Simulation summary

Task: estimate the r2SCAN meta-GGA result for the O-site Cl dopant in amorphous InGaZnO (In/Ga/Zn = 1/3/6) (charge -1, as a chloride ion, with two electrons trapped near it, with Cl bonded to Zn at 2.30 Å, Zn at 2.38 Å) (remark: a learned potential made the glass).
Answer: highest harmonic wavenumber of the defect with the host atoms frozen 277 cm-1 and q_Bader of that Cl -0.66 e

Q: What does transition-state theory with Eckart tunneling on PBE0-D3(BJ)//ωB97X-D3(BJ) give for the gas-phase reaction Ru(tmm)(CO)2 + Si(OH)(NH2)3 → RuH(OSi(NH2)3)(tmm)(CO)2 (second reactant: a molecular model of a silanol on nitride; surface modeled: silicon nitride; tmm: trimethylenemethane) (remark: not checked against measurements; in ωB97M-V at 300 °C it's limited by the product's own Gibbs energy, so only an upper bound; the pair has a much lower bound form, so the molecule may stay on the site instead; the new group bends back onto the metal, which a surface may not allow; a species has a lower, rearranged form; needs a change of spin, so may be far slower; a species is a high-lying triplet, not what would really form)?
A: The common logarithm of the limiting high-pressure second-order rate constant in cm³/(molecule·s) at 100 °C via the singlet pathway is -28.2, the common logarithm of the limiting high-pressure second-order rate constant in cm³/(molecule·s) at 200 °C via the singlet pathway is -25.6, the common logarithm of the limiting high-pressure second-order rate constant in cm³/(molecule·s) at 300 °C via the singlet pathway is -23.9 and the common logarithm of the limiting high-pressure second-order rate constant in cm³/(molecule·s) at 400 °C via the singlet pathway is -22.7.

Task: estimate the HSE06 on r²SCAN geometries result for a Ga atom (bonded to 4 O; 2.44 Å from the defect) at interstitial H (charge -1; as a hydroxyl; nearest metals Ga at 2.4 Å, Zn at 2.5 Å, Ga at 2.5 Å, Zn at 2.7 Å and Zn at 2.8 Å) in amorphous InGaZnO4 cooled from the melt at 3 K/ps (remark: such values missed their lab check; a learned potential made the glass; it may ionize in a larger cell; metals trap two of the electrons, and in HSE06 such forms are almost never as stable as charge +1; includes a lasting rearrangement of the glass).
Answer: ⁷¹Ga quadrupolar coupling constant C_Q -22.8 MHz

Q: What does RPBE ΔSCF on r²SCAN+rVV10 geometries give for an N atom (bonded to 2 C and Zr, and to Ir of the surface; one of 2 alike) of intact adsorbed Zr(NMe2)4 on Ir(111), with a quarter layer of O in fcc hollows (2×2) (coverage 0.98 per nm²) (remark: its lab check passed, but had no case like this)?
A: The N 1s binding energy (referenced to the Fermi level, calibrated to one measured line) is 397.82 eV.

Task: estimate the PBE0-D3(BJ)//ωB97X-D3(BJ) result for the gas-phase dissociative ionization e⁻ + Ta(O)H(OiPr)2 → TaO(OiPr)2⁺ + H + 2 e⁻ (remark: not checked against measurements).
Answer: thermochemical threshold at 0 K 10.33 eV

Q: What does transition-state theory on r²SCAN+rVV10 give for WOCl4 adsorbed on a full inhibitor layer of butanethiol (bound by BuSH → C4H9* + S* + ½ H2; 2.7 per nm²), less one molecule per cell, on bare W(110) (1.48 nm² cell, gas at 10 Pa) (remark: not checked against measurements; with estimated vibrations)?
A: The base-10 logarithm of the equilibrium fractional coverage of the intact adsorbate at 400 °C, without reactions is 0.0.

Q: What does optB88-vdW//r²SCAN+rVV10 give for MoCl5 adsorbed on a full inhibitor layer of trichloro(propyl)silane (bound by Si(nPr)Cl3 → SiC3H7Cl2* + Cl*; 1.7 per nm²), less one molecule per cell, on bare TiN(100) (1.78 nm² cell) (remark: not checked against measurements; its electronic state is in doubt)?
A: The E_ads of the molecule (negative = bound) is -5.29 eV.

Q: What does r²SCAN + one-dimensional multiphonon theory with HSE06 coupling give for Rh_i in wurtzite gallium nitride (space group P6_3mc) (total spin moment of 0 μB in the +3 charge state and 1 μB in the +2 charge state) (remark: from an extrapolated curve; other routes probably dominate; depends on where the coupling is taken; such values missed their lab check badly, and real capture can be far faster)?
A: The σ_n(T = 300 K) for direct multiphonon capture of an electron at a defect of charge +3 is 1.4e-18 cm².

Q: What does r²SCAN+rVV10 give for atomically adsorbed hydrogen on bare α-Al2O3(0001) (coverage of 0.73 nm⁻²)?
A: The surface deformation energy is 2.18 eV, the interaction energy between the deformed adsorbate and the deformed surface is -3.38 eV, the nonlocal dispersion contribution to the adsorption energy is -0.04 eV, the ΔZPE of adsorption is 0.33 eV and the highest harmonic vibrational frequency of the adsorbate is 3576 cm-1.

Q: What does binary-encounter-Bethe (BEB) theory on Hartree-Fock orbitals with an ωB97M-V threshold give for gaseous Mn(CO)5 (name: pentacarbonylmanganese) (remark: not checked against measurements; its ionization threshold is unsure; Hartree-Fock's electronic state may differ from DFT's)?
A: The Maxwellian electron-impact ionization rate coefficient at T_e = 2 eV is 3.4e-16 m³/s, the Maxwellian electron-impact ionization rate coefficient at T_e = 3 eV is 2.1e-15 m³/s, the Maxwellian electron-impact ionization rate coefficient at T_e = 5 eV is 1.3e-14 m³/s and the Maxwellian electron-impact ionization rate coefficient at T_e = 10 eV is 7.5e-14 m³/s.

Q: What does r²SCAN+rVV10 give for Ti-alloyed polar Pca2₁ ZrO2 with Ti on 12.5% of cation sites (zero stress, single Zr28Ti4O64 SQS, homogeneous polarization switching via Pbcm, O ions crossing the cation planes)?
A: The mean anion displacement between the two polarization states, relative to the cations is 0.725 Å and the Z* of an anion averaged over its travel is -2.02 e.

Task: estimate the PBE0-D3(BJ)//ωB97X-D3(BJ) result for gaseous SiH3(Me-amd) (name: (N,N'-dimethylacetamidinato)silane) (remark: not checked against measurements; the ion is at best metastable).
Answer: anion vertical electron detachment energy (VEDE) 0.78 eV

Task: estimate the transition-state theory on HSE06-D3(BJ)//r²SCAN+rVV10 result for the reaction Si-H* + Si3H8 → Si-SiH(SiH3)2* + H2 on H-terminated Si(100)-(2×1), one H per surface dimer atom (cell footprint 1.18 nm², gas pressure set to 10 Pa) (remark: r2SCAN+rVV10 missed its lab check on sticking probabilities; with estimated vibrations).
Answer: log10(k/s⁻¹) from the adsorbed state at 250 °C -8.6

Task: estimate the HSE06 hybrid DFT result for the B_C–B_C complex in 4H-silicon carbide (4H polytype, charge -1, spin 1/2, on the quasi-cubic site of C and the quasi-cubic site of C, about Cs symmetry, nucleus: C with 4 Si at 1.84 to 1.89 Å, 3.1 Å from the atom with the most spin).
Answer: A_iso(¹³C) 1.12 MHz, dipolar ¹³C hyperfine coupling constant T (A∥ = a_iso + 2T) 1.85 MHz, net unpaired spin inside the atomic Voronoi polyhedron 0.017 electrons, atomic s spin population ρ_s (PAW sphere) 0.001 electrons and p-orbital spin population in the atom's PAW sphere 0.011 electrons

Task: estimate the r2SCAN meta-GGA result for the O atom (of those within 4 Å) whose 1s level changes most at interstitial H (charge -1) in amorphous In-Zn-O with In:Zn = 5:1 (remark: such values missed their lab check; a learned potential made the glass; some sites include a lasting rearrangement of the glass; most sites probably have a lower form).
Answer: unsigned ¹⁷O QCC (C_Q), avg. of 8 sites 3.17 MHz, ¹⁷O C_Q magnitude (min of 8 sites) 1.74 MHz, max abs(C_Q) of ¹⁷O over 8 sites 5.65 MHz, ¹⁷O NQCC (C_Q) magnitude scatter (1σ, N = 8 sites) 1.43 MHz, size of the quadrupole coupling C_Q of ¹⁷O (mean over the 3 sites where it's bonded to 3 In) 4.42 MHz and 3-site mean of the magnitude of C_Q = eQV_zz/h for O-17 bound to 3 In and 1 Zn 2.64 MHz

Q: What does harmonic transition-state theory on RPBE//rev-vdW-DF2 give for Ti(CH3C(CH2)CH3)Cl3* → TiCl3* + CH3C(CH2)CH3* on the Al-terminated γ-TiAl(110) surface?
A: The log10 k_fwd (s⁻¹) at 200 °C is 10.0, the log10 k_fwd (s⁻¹) at 300 °C is 10.6 and the log10 k_fwd (s⁻¹) at 400 °C is 11.0.

Q: What does ωB97X-D3(BJ) give for the gas-phase reaction Hf(CH3CH(CH3)O)4 + SiH3OH → Hf(CH3CH(CH3)O)3(OSiH3) + CH3CH(CH3)OH (second reactant: a molecular model of a lone silanol, in its smallest model; surface modeled: silica)?
A: The bond length r(Hf–O) (reactant 1, reacting bond) is 1.94 Å, the Hf–O Mayer bond order in the first reactant (reacting bond) is 1.00, the Hf Hirshfeld charge (first reactant) is 0.82 e, the bond distance d(H–O) (reactant 2, reacting bond) is 0.96 Å and the Mayer bond order (MBO) of the reactive H–O bond in the second reactant is 0.94.

Q: What does r²SCAN ΔSCF on r²SCAN+rVV10 geometries give for a C atom (in C10H26HfN3; bonded to 3 H and C; one of 5 alike) of the adsorbed product of the step O-Hf(NEt2)3* → O-Hf(NHEt)(NEt2)2* + CH2=CH2 (earlier: Hf(NEt2)4 binds at O-H and loses NEt2 as HNEt2) on SiO2(101) (α-cristobalite, single SiOH: 4.9 nm⁻²) (surface coverage 0.61 nm⁻²) (remark: its lab check passed, but had no case like this; the product may have lower forms)?
A: The C 1s BE (vs. E_vac of the adsorbate-free surface, one-point calibration to experiment) is 289.91 eV.

Task: estimate the harmonic transition-state theory on RPBE//rev-vdW-DF2 result for the N(CH3)2 detachment step on Al–Co-terminated CoAl(110) (Al(N(CH3)2)2(acac)* → Al(N(CH3)2)(acac)* + N(CH3)2*) (acac: acetylacetonate) (remark: the program warned about an electronic state; the reactant is unbound in this method, so this means little).
Answer: log10 k_fwd (s⁻¹) at 200 °C 4.4, log10 k_fwd (s⁻¹) at 300 °C 6.1 and log10 k_fwd (s⁻¹) at 400 °C 7.3

Q: What does r²SCAN with a full core hole give for an O atom (neighbours Zn at 1.96 Å (which has 4 O), In at 2.18 Å (6 O), In at 2.26 Å (6 O), In at 2.38 Å (6 O); 3.27 Å from the defect) at an O vacancy (charge 0; the missing O was bonded to 1 In and 3 Zn; nearest metals Zn at 1.8 Å, Zn at 1.8 Å, Zn at 1.8 Å, In at 2.2 Å and Zn at 3.1 Å) in amorphous In-Zn oxide (In:Zn = 1:3) (remark: such values missed their lab check; a learned potential made the glass; includes a lasting rearrangement of the glass)?
A: The chemical shift of the O K absorption edge onset vs. the same atom with the defect absent is -0.53 eV and the E_centroid(with defect) − E_centroid(without defect) for the same atom's O K-edge absorption is 0.09 eV.

Q: What does r²SCAN+rVV10 give for aniline adsorbed on OH-terminated amorphous HfO2 (6.7 OH nm⁻²) (slab cell with a surface area of 1.19 nm²) (remark: not checked against measurements; one patch of a glass that a learned potential made)?
A: The E_ads of the molecule (negative = bound) is -1.40 eV.

Task: estimate the r²SCAN-D4//PBE0-D3(BJ) result for the gas-phase reaction ZnMe(CH2Ph) → ZnMe + CH2Ph (remark: the same calculation in ωB97M-V missed its lab check).
Answer: bond dissociation enthalpy at 298 K 230.5 kJ/mol

Q: What does ωB97X-D3(BJ) give for gaseous ZrOF⁺ (singlet, cation of: fluorooxozirconium)?
A: The ω_harm (mode 1 of 3, numbered by increasing wavenumber) is 251 cm-1, the ω_harm (mode 2 of 3, numbered by increasing wavenumber) is 729 cm-1 and the ω_harm (mode 3 of 3, numbered by increasing wavenumber) is 1082 cm-1.

Task: estimate the rev-vdW-DF2//r²SCAN+rVV10 result for initially bare wurtzite ZnO(10-10) with 6.0 O per 100 Å² each replaced by 2 Cl (A = 1.34 nm² per surface cell).
Answer: change in the vacuum level from the unmodified surface, with potentials aligned deep in the slab 1.18 eV

Q: What does HSE06 hybrid DFT give for As_N in h-boron nitride?
A: The zero-phonon line (ZPL) for electron capture at q = +1 is 4.91 eV, the Franck–Condon relaxation energy on electron trapping by the +1 charge state is 0.56 eV, the mean energy of the phonons coupled to electron capture by a center of charge +1 is 105 meV, the classical NMP barrier (e⁻ capture, initial charge state +1) is 8.47 eV, the emission maximum assuming radiative electron capture by a center of charge +1 is 4.35 eV and the emission FWHM at 300 K for electron capture in charge state +1 is 0.58 eV.

Q: What does ωB97M-V//ωB97X-D3(BJ) give for the gas-phase dissociative ionization e⁻ + GeHMe3 → GeHMe2⁺ + CH3 + 2 e⁻ (remark: not checked against measurements)?
A: The thermochemical threshold at 0 K is 10.08 eV.

Q: What does detailed balance with unit sticking on RPBE//rev-vdW-DF2 give for an atom of iodine bound to the Si termination of TiSi(210) (axes chosen so that b < c < a) (remark: the same calculation in rev-vdW-DF2 missed its lab check on binding energies)?
A: The desorption rate constant at 200 °C, log10(k/s⁻¹) is -8.0, the desorption rate constant at 300 °C, log10(k/s⁻¹) is -4.2 and the desorption rate constant at 400 °C, log10(k/s⁻¹) is -1.5.

Q: What does rev-vdW-DF2 give for Ta(CH3)2Cl adsorbed on the (10-12) facet of TaSi2 with Si as the terminating layer (remark: this method missed its lab check; the surface itself rearranges)?
A: The E_form using solid Ta and CH4, HCl and H2 gases as references is -0.55 eV.

Task: estimate the rev-vdW-DF2 result for Al(CH2CHCH2)(N(CH3)2)2/RhAl(110) (Al/Rh-terminated).
Answer: d_Al–N of the adsorbed species 1.99 Å and d_C–N of the adsorbed species 1.48 Å

Q: What does r2SCAN meta-GGA give for Ti-alloyed polar Pca2₁ HfO2 with Ti on 6.25% of cation sites ((111) thin film under 0% epitaxial strain, equal biaxial, one Hf30Ti2O64 SQS supercell, single-domain, Cartesian 1 along the longest lattice vector of the polar cell, 3 along +P with fluorite as the zero of polarization) (remark: not checked against measurements)?
A: The effective d33 of a film clamped by its substrate, along the film normal is -1.92 pm/V.

Q: What does a collision-limit estimate on PBE0-D3(BJ) give for the gas-phase reaction SiH2(NMe3) → SiH2 + NMe3 (remark: not checked against measurements)?
A: The upper limit of log10 k∞ (k∞ in s⁻¹) at 200 °C is 1.7, the upper limit of log10 k∞ (k∞ in s⁻¹) at 300 °C is 4.5 and the upper limit of log10 k∞ (k∞ in s⁻¹) at 400 °C is 6.4.

Q: What does ωB97M-V//ωB97X-D3(BJ) give for the gas-phase dissociation IrCl(NH2)⁺ → Ir(NH2)⁺ + Cl (remark: not checked against measurements)?
A: The dissociation energy at 0 K is 3.10 eV.